Simulation summary

At the TASK level, Rb2AgBi in Cmcm shows a m_e* of 0.29 m_0.
According to PBEsol+D3, trigonal Al₂CaGe₂O₈ in P3̄ has a m_e* of 0.44 m_0.
According to GAM, orthorhombic PtSrO₃ in Cmcm has a m_e* of 1.36 m_0.
According to DFT (LDA), tetragonal ordered Sn₀.₁Si₀.₉ in I4̄ (remark: doubtful) has a m_e* of 0.25 m_0.
According to DFT-PBEsol, Ga2SSe2 in Imm2 has a m_e* of 0.15 m_0.
At the DFT-PBEsol level, YAgTe2 in C2/m (remark: doubtful: it relaxed to a cell whose proportions differ from the given one's by over 8%) shows a m_e* of 0.34 m_0.
At the r²SCAN+D3(BJ)-ATM level, Cu2Al2Te2SeS in P1 shows a m_e* of 0.18 m_0.
According to DFT (LDA), triclinic ordered Zn₀.₂₅Cd₀.₇₅AsP in P1 has a m_e* of 0.23 m_0.
According to r²SCAN+D3(BJ), rhombohedral Y₂OH₄ in R3̄m has a m_e* of 0.93 m_0.
According to r²SCAN+D3(BJ), monoclinic ordered Mg₀.₇₅Zn₀.₂₅Se in Cm has a m_e* of 0.20 m_0.
At the r²SCAN+D3(BJ)-ATM level, CdZn4S2Se3 in R3m shows a m_e* of 0.14 m_0.
At the HISS level, MgVO3 in Cmcm shows a m_e* of 2.08 m_0.
At the DFT-r2SCAN level, monoclinic CdNa₂SiSe₂Te₂ in C2 shows a m_e* of 0.19 m_0.
At the PBEsol+D3 level, orthorhombic Al₃As₂Sb in Imm2 shows a m_e* of 0.32 m_0.
At the TASK level, orthorhombic ordered Mg₀.₅Hg₀.₅Te in Pmn2₁ shows a m_e* of 0.17 m_0.
At the DFT-HSE06 level, monoclinic Au₂AgLiNa₂C₆ in C2 (remark: doubtful) shows a m_e* of 0.36 m_0.
According to DFT-PBEsol, monoclinic ordered FrCs₀.₅K₁.₅Cl₃ in C2/m has a m_e* of 0.39 m_0.
At the DFT-PBEsol level, orthorhombic Y₂Ga₂BN₅ in Imm2 shows a m_e* of 0.23 m_0.
At the optB88-vdW level, trigonal PtHfS₃Te in P3m1 (remark: doubtful: the gap is so narrow that the bands may be inverted) shows a m_e* of 0.66 m_0.
According to AM05, tetragonal AgCaPO₄ in I4̄ has a m_e* of 0.58 m_0.
According to DFT (LDA), trigonal CuLaMgP₂ in P3m1 has a m_e* of 0.46 m_0.
At the rev-vdW-DF2 level, monoclinic ScPbSnI₇ in Cm (remark: doubtful) shows a m_e* of 1.18 m_0.
At the DFT-r2SCAN level, monoclinic ThCdNa₂Te₄ in P2/m (remark: doubtful: two programs disagree under PBEsol) shows a m_e* of 0.56 m_0.
At the HISS level, double half-Heusler InNi₂Ti₂Sb shows a m_e* of 0.47 m_0.
At the DFT-PBEsol level, tetragonal ordered Cd₀.₈Mg₀.₂Te in I4̄m2 shows a m_e* of 0.08 m_0.
According to DFT-PBEsol, monoclinic LaHTe₂ in P2₁/m has a m_e* of 0.76 m_0.
According to DFT-r2SCAN, BaSeBr in Immm has a m_e* of 0.55 m_0.
According to OFR2, Au2Al2Se3Te in C2 has a m_e* of 0.19 m_0.
According to DFT-r2SCAN, orthorhombic Al₂SrTe₄ in Cccm has a m_e* of 0.32 m_0.
At the DFT-r2SCAN level, tetragonal MgNaRbSe₂ in I4̄m2 shows a m_e* of 0.25 m_0.
At the DFT-PBEsol level, monoclinic ordered CaMg₀.₅Cd₁.₅Sb₂ in Cm shows a m_e* of 0.16 m_0.
At the DFT-PBEsol level, trigonal magnesium germanium nitride in P3m1 (remark: doubtful: the gap is so narrow that the bands may be inverted) shows a m_e* of 0.11 m_0.